DFT results

Compound  Functional  Remark  Zero-point contribution to the reaction enthalpy [kJ/mol]
formation of Cu(SiH2Cl)Cl2 from CuCl and SiH2Cl2 by gas-phase oxidative addition  ωB97X-D3(BJ)  a species has a lower, rearranged form; an atom bridges the metal and another atom in the product; the path may end in a higher isomer of the product; a species is a high-lying triplet, not what would really form  -1.8